Within DFT-PBE, ZrSiC$_{2}$ (No. 26) is found to have a lattice constant a of 3.362 Å, a lattice constant b of 6.252 Å, a lattice constant c of 4.968 Å, a density of 4.559 g/cm³, a mean distance to the nearest neighbour of 1.962 Å and a shortest distance between two atoms of 1.868 Å.
A neutral vacant scandium site (Va$_{\mathrm{Sc}}$) in ordered Sc$_{0.5}$Ga$_{0.5}$N (No. 166) (28-atom supercell, referenced to the pure elements) was studied in DFT-PBE, where its formation energy equals 8.15 eV.
Within DFT-PBEsol, O substituting for N (site 2 of 4) in In3GaN4 (P3m1) (1 in 16) is found to have a lattice constant a of 3.447 Å, a lattice constant c of 11.26 Å, a mean distance from the doped site to its 4 nearest neighbours of 2.191 Å and a change in volume per atom of 0.676 %.
Experiment gives bulk In (I4/mmm) a band gap of 0 eV (a metal, no gap). Within DFT-PBEsol, the body-centered tetragonal indium(001) surface (18.0 Å slab) is found to have a theoretical band gap of 0.00 eV.
Within DFT-PBEsol, the (001) surface of orthorhombic-I HfO2 (Pbca) (10.1 Å film) is found to have an ionization energy of 7.23 eV.
Mg$_{2}$SnSiO$_{6}$ (No. 146) was studied in DFT-PBEsol, where its lattice constant a equals 5.043 Å and its lattice constant c equals 13.62 Å.
Within DFT-r2SCAN, Mg$_{3}$S$_{2}$Se (No. 146) is found to have a theoretical widest gap near the Fermi level of 3.802 eV and a theoretical gap between filled and empty levels of 3.802 eV.
Within DFT-r2SCAN, a (110) film of intermetallic LuAuSn (film thickness ~7 Å) is found to have a density of states within about 0.2 eV of the Fermi level of 0.900 states/eV per atom.
Within HSE06@PBE, the Ge$_{5}$Si(11$\bar{2}$0) surface (No. 156) (H-capped slab of thickness 6.1 Å) is found to have a theoretical smallest direct gap of 2.114 eV.
Within revPBE+D3(BJ), Lu3GaO6 (R-3) is found to have a theoretical widest gap near the Fermi level of 4.031 eV and a theoretical gap between filled and empty levels of 4.031 eV.
the CdZnSeTe(11$\bar{2}$0) surface (No. 160) (10.9 Å slab) was studied in Stillinger-Weber (force field), where its surface energy equals 0.75 J/m².
ordered In$_{1.5}$Al$_{0.5}$O$_{3}$ (No. 146) was studied in DFT-PBE, where its theoretical widest gap near the Fermi level equals 1.867 eV and its theoretical gap between filled and empty levels equals 1.867 eV.